{"compound": "rutile TiO2 with 1 La for Ti and 1 V for Ti in 16 formula units", "system": "lowest arrangement found, stress-free, space group P1, the ideal rutile cell's axes a ≤ b", "method": "PBEsol", "remark": "not checked against measurements; the rutile cell is partly reconstructed; the rutile cell can't hold a distortion that may lower it; undoped rutile TiO2 comes out much too soft; includes local shifts around the defects", "mean polar displacement Δ_Ti along a [angstrom]": 0.036, "average polar displacement of Ti along b [angstrom]": 0.026, "average Ti polar off-centering along c [angstrom]": 0.027}
{"compound": "(Mg, Sb) co-doped anatase TiO2 (1 Mg_Ti + 2 Sb_Ti in 16 f.u.)", "system": "lowest arrangement found, stress-free, space group C2, the ideal anatase cell's axes a ≤ b", "method": "LDA", "remark": "not checked against measurements; includes local shifts around the defects", "mean polar displacement Δ_Ti along a [angstrom]": 0.010, "average polar displacement of Ti along b [angstrom]": 0.010, "average Ti polar off-centering along c [angstrom]": 0.000, "point-charge polarization with formal ionic charges [μC/cm²]": 1.6}
{"compound": "periodic (110) heterostructure of alternating SrTiO3 and SrZrO3 perovskite layers", "system": "3 and 1 cation planes in turn, stress-free, space group P21, pseudocubic axes a ≤ b", "method": "r²SCAN+rVV10", "remark": "not checked against measurements; omits the quantum motion that keeps real SrTiO3 non-polar", "mean polar displacement Δ_Ti along a [angstrom]": 0.000, "average polar displacement of Ti along b [angstrom]": 0.000, "average Ti polar off-centering along c [angstrom]": 0.133}
{"compound": "BaTiO3-based perovskite alloy with 1 Nb on the Ti sublattice and 1 N on the O sublattice per 8 formula units", "system": "lowest arrangement found, stress-free, space group Cm, pseudocubic axes a ≤ b ≤ c", "method": "LDA", "remark": "not checked against measurements; includes local shifts around the defects", "mean polar displacement Δ_Ti along a [angstrom]": 0.067, "average polar displacement of Ti along b [angstrom]": 0.067, "average Ti polar off-centering along c [angstrom]": 0.115}
{"compound": "BaTiO3-based perovskite alloy with 2 La on the Ba sublattice and 2 Sc on the Ti sublattice per 8 formula units", "system": "one quasi-random cell, stress-free, space group Cm, pseudocubic axes a ≤ b ≤ c", "method": "r²SCAN+rVV10", "remark": "not checked against measurements; includes local shifts around the defects", "mean polar displacement Δ_Ti along a [angstrom]": 0.089, "average polar displacement of Ti along b [angstrom]": 0.089, "average Ti polar off-centering along c [angstrom]": 0.109}